Calculated properties

methylated amorphous SiO2 (a model of SiOCH), with 2.8 Si-CH3 and 1.4 OH per nm², reaction O-H* + MoO2Br2 → O-MoO2Br* + HBr, 1.45 nm² cell / r2SCAN+rVV10 (remark: not checked against measurements; one patch of a glass that a learned potential made; the slab may have a lower form) / energy of the adsorbed products relative to the separated reactants: -0.32 eV / reaction energy to the fully separated products, referenced to the separated reactants: 0.00 eV / gaseous product desorption energy: 0.32 eV
Si$_2$H$_6$* + I* → SiH$_3$SiH$_2$* + HI* step on the (111) surface of Mo / RPBE//rev-vdW-DF2 (remark: not checked against measurements) / energy change of the surface reaction, each species adsorbed on its own: 0.83 eV
(001)-(2×1) surface of Si, clean away from the reaction site, reaction SiH2Cl* → SiH2* + Cl* (decomposition of an adsorbed fragment; the group's Cl moves to a surface Si atom that is three or more bonds from its site, and its Si atom bonds to a surface Si atom that is two bonds from its site) at the two atoms of one dimer (Ge-SiH2Cl and Ge-Cl), A = 2.36 nm² per surface cell / HSE06-D3(BJ)//r2SCAN+rVV10 (remark: not checked against measurements) / reaction energy to the product at the most stable site found: -0.82 eV
surface reaction SiI$_2$N(C(CH$_3$)(NCH$_3$))(CH$_3$)(ads) → Me-amd(ads) + SiI$_2$(ads) on NiSi(111) (Ni/Si termination), Me-amd: N,N'-dimethylacetamidinate / optB88-vdW//rev-vdW-DF2 (remark: not checked against measurements; the surface itself rearranges; a bond is so stretched that an adsorbate may be little more than its pieces) / energy change of the surface reaction, each species adsorbed on its own: -0.30 eV
clean Si(001)-2×1, calculated in a cell of four dimers, reaction Ge2H6(g) → GeH3* + GeH3* (dissociative adsorption; the two halves go to facing atoms of two dimer rows) at whichever two nearby dimer atoms give the lowest path (bare Si and bare Si), A = 1.18 nm² per surface cell / RPBE//r2SCAN+rVV10 (remark: not checked against measurements; a state with two lone dangling bonds may have a lower, spin-polarized form; its electronic state is in doubt) / overall reaction energy, from the separated reactants to the product: -1.23 eV
decomposition of surface-bound CH$_3$OH to surface-bound CH$_3$O and hydrogen adatom on W(110) / optB88-vdW//rev-vdW-DF2 (remark: not checked against measurements) / energy change of the surface reaction, each species adsorbed on its own: -1.46 eV
bare TiN(100), reaction SiMe3(NMe2) → C5H14NSi* + H* (by C-H scission, with the H going to the surface's N; SiMe3(NMe2) = (dimethylamino)trimethylsilane), 1.16 nm² cell / r2SCAN+rVV10 (remark: not checked against measurements) / energy of the adsorbed products relative to the separated reactants: -0.25 eV
non-crystalline Hf$_2$Si$_2$O$_5$N$_2$, reaction Hf-N + H2O → Hf-OH + H-N of one molecule with one Hf-N bond, mean of representative bonds, n = 3 / r2SCAN+rVV10 (remark: this method missed its lab check on reaction energies; a learned potential made the glass; the search is unsure in glasses with a metal; many such bonds gave no path; at some sites the attacked bond doesn't fully break) / energy of the product minus that of the free molecule plus the empty glass: 0.21 eV
CH$_2$C(C)CH* + O* → CH$_2$C(C)C* + OH* step on the (0001) surface of Ru / rev-vdW-DF2 (remark: not checked against measurements) / energy change of the surface reaction, each species adsorbed on its own: 0.93 eV
Ti(CH$_3$)Cl$_2$* → TiCl$_2$* + CH$_3$* on TiSi$_2$(021) (C49, Si-term., a < c < b) / RPBE//rev-vdW-DF2 (remark: this method puts whole depositions too far uphill; the surface itself rearranges) / energy change of the surface reaction, each species adsorbed on its own: -0.91 eV
NH$_3$* + I* → NH$_2$* + HI* step on the (111) surface of Ir / r2SCAN+rVV10//rev-vdW-DF2 (remark: not checked against measurements) / energy change of the surface reaction, each species adsorbed on its own: 2.26 eV
non-crystalline SiOₓ of composition x = 1.5 (Si$_{44}$O$_{66}$ cell), reaction Si-Si + HF → Si-F + H-Si of one molecule with one Si-Si bond, mean of representative bonds, n = 3 / PBE0-D3(BJ) on r2SCAN+rVV10 geometries (remark: the same calculation in r2SCAN+rVV10 missed its lab check on reaction energies; the glass is a bond-switching model) / energy of the product minus that of the free molecule plus the empty glass: -0.50 eV
amorphous Al2O3 with 7.2 OH per nm², reaction [C6H6N]* + GaMe3 → Me* + [C6H6N]GaMe2 (GaMe3 = trimethylgallium) at a full inhibitor layer of aniline (bound by aniline + OH* → C6H6N* + H2O; 4.5 per nm²), 1.11 nm² cell / HSE06-D3(BJ)//r2SCAN+rVV10 (remark: not checked against measurements; one patch of a glass that a learned potential made; the slab has a lower form) / reaction energy to the fully separated products, referenced to the separated reactants: 2.17 eV
reaction of Ti(N(CH$_3$)$_2$)2Cl$_2$* with AlI$_2$* to form Ti(N(CH$_3$)$_2$)2Cl* and AlClI$_2$* on Al-terminated Al$_3$Ti(110) / rev-vdW-DF2 (remark: this method puts whole depositions too far uphill) / energy change of the surface reaction, each species adsorbed on its own: 0.04 eV
Cu2O(100) with 5.6 bridging OH per nm² (a model of copper's native oxide), reaction O-H* + Ta(NMe2)5 → O-Ta(NMe2)4* + HNMe2 (Ta(NMe2)5 = pentakis(dimethylamido)tantalum), 1.43 nm² cell / rev-vdW-DF2//r2SCAN+rVV10 (remark: not checked against measurements) / energy of the adsorbed products relative to the separated reactants: -1.57 eV / reaction energy to the fully separated products, referenced to the separated reactants: -0.81 eV / ΔE, separated reactants → separated products, annealed surface: -1.34 eV / gaseous product desorption energy: 0.76 eV
SiH$_2$I* → SiHI* + H* on the Si-terminated Mo$_5$Si$_3$(110) surface / rev-vdW-DF2 (remark: not checked against measurements) / energy change of the surface reaction, each species adsorbed on its own: -0.10 eV
decomposition of surface-bound CHC(CF$_3$)O to surface-bound CC(CF$_3$)O and hydrogen adatom on Rh(211) / RPBE//rev-vdW-DF2 (remark: not checked against measurements) / energy change of the surface reaction, each species adsorbed on its own: -0.38 eV
OH-terminated a-MoO$_3$ (4.1 OH/nm²) as a model for molybdenum native oxide, reaction O-H* + MoO2Cl2 → O-MoO2Cl* + HCl at a full inhibitor layer of 3-hexyne (bound by hexyne + H* → C6H11*; 2.7 per nm²), A = 1.46 nm² per cell / rev-vdW-DF2//r2SCAN+rVV10 (remark: not checked against measurements; one patch of a glass that a learned potential made; the separated products may be too high) / reaction energy to the fully separated products, referenced to the separated reactants: 0.62 eV
CH$_2$OH* → CHOH* + H* on the Si-terminated Mo$_3$Si(110) surface / rev-vdW-DF2 (remark: not checked against measurements) / energy change of the surface reaction, each species adsorbed on its own: 0.51 eV
PtCl(CO)* ⟶ Pt(CO)* + Cl* at the Si-terminated (011) facet of PtSi (lattice constants b < a < c) / RPBE//rev-vdW-DF2 (remark: this method puts whole depositions too far uphill) / energy change of the surface reaction, each species adsorbed on its own: -0.80 eV
reaction chain-C6* → CCCCC* + C* on Al/Rh-terminated RhAl(110), chain-C6: a chain of bare carbon atoms / RPBE//rev-vdW-DF2 (remark: not checked against measurements) / energy change of the surface reaction, each species adsorbed on its own: 1.45 eV
non-crystalline Zr$_2$Al$_2$O$_7$, reaction Al-O + HF → Al-F + H-O of one molecule with one Al-O bond, for a representative 1.85 Å bond between the Al under attack (bound to 6 O) and the leaving-group O (bound to 2 Al and 1 Zr, at 111° and 114° to the bond) / rev-vdW-DF2 on r2SCAN+rVV10 geometries (remark: the same calculation in r2SCAN+rVV10 missed its lab check on reaction energies; a learned potential made the glass; other bonds change too; the search is unsure in glasses with a metal; the molecule falls apart with no barrier; the attacked bond doesn't fully break) / energy of the product minus that of the free molecule plus the empty glass: -0.23 eV
SiH$_3$OC(CH$_3$)(CHC(CH$_3$)(O))(ads) → SiH$_2$OC(CH$_3$)(CHC(CH$_3$)(O))(ads) + H(ads) on CoSi(100) (Co/Si-terminated) / RPBE//rev-vdW-DF2 (remark: not checked against measurements; a lower, chelated state may have been missed) / energy change of the surface reaction, each species adsorbed on its own: -0.39 eV
amorphous carbon hydrogenated to 36 at.% H (model composition C$_{96}$H$_{54}$), reaction C=C + HF → C(F)-CH of one molecule with one C=C bond, at one 1.35 Å bond picked as typical, with the attacked C bonded to 3 C, and the double bond's other C to 1 H and 2 C at angles of 120° and 124° to the bond / PBE0-D3(BJ) on r2SCAN+rVV10 geometries (remark: the same calculation in r2SCAN+rVV10 missed its lab check on reaction energies; the glass is a bond-switching model) / energy of the product minus that of the free molecule plus the empty glass: 0.01 eV
C$_2$H$_5$(ads) → CH$_3$(ads) + CH$_2$(ads) on Pt(111) / r2SCAN+rVV10//rev-vdW-DF2 (remark: not checked against measurements) / energy change of the surface reaction, each species adsorbed on its own: 0.13 eV
reaction Al(Me-amd)(CH3)* → Al(Me-amd)* + CH3* on Co(0001), Me-amd: N,N'-dimethylacetamidinate / rev-vdW-DF2 (remark: this method puts whole depositions too far uphill) / energy change of the surface reaction, each species adsorbed on its own: -0.10 eV
reaction Mo(N(CH3)2)2(NH)* → Mo(N(CH3)2)(NH)* + N(CH3)2* on Mo/N-terminated β-Mo2N(001) / rev-vdW-DF2 (remark: this method puts whole depositions too far uphill) / energy change of the surface reaction, each species adsorbed on its own: 0.02 eV
reaction Ta(N(CH3)2)(NH3)* → Ta(N(CH3)2)* + NH3* on N-terminated ε-TaN(10-11) / r2SCAN+rVV10//rev-vdW-DF2 (remark: this method puts whole depositions too far uphill) / energy change of the surface reaction, each species adsorbed on its own: -0.32 eV
cyclo[CH$_2$CH$_2$CH$_2$CHCH]* → cyclo[CH$_2$CH$_2$CHCHCH]* + H* on Al/Co-terminated CoAl(110) / optB88-vdW//rev-vdW-DF2 (remark: not checked against measurements) / energy change of the surface reaction, each species adsorbed on its own: -0.14 eV
reaction Ru(Me-amd)2* → Ru(CH3NC(CH3)NCH2)(Me-amd)* + H* on Ru/Si-terminated CsCl-type RuSi(110), Me-amd: N,N'-dimethylacetamidinate / RPBE//rev-vdW-DF2 (remark: this method puts whole depositions too far uphill) / energy change of the surface reaction, each species adsorbed on its own: 0.59 eV
reaction Ti(CH3C(CH3)O)* → Ti* + CH3C(CH3)O* on Al-terminated γ-TiAl(110) / optB88-vdW//rev-vdW-DF2 (remark: this method puts whole depositions too far uphill) / energy change of the surface reaction, each species adsorbed on its own: 0.67 eV
fluorinated beta-Ga$_2$O$_3$(010), 11.6 F/nm², ligand transfer F* + Al(C2H5)3 → C2H5* + AlF(C2H5)2, which hands C2H5 to a top Ga atom (originally bonded to 3 F and 2 O), surface area of 1.37 nm² per cell / RPBE//r2SCAN+rVV10 (remark: not checked against measurements; the surface is metastable, as it has a lower form) / energy of the separated products relative to the separated reactants: -1.51 eV / reaction energy from the separated reactants to the adsorbed products, before desorption: -1.46 eV / energy change on desorption of the gaseous product: -0.05 eV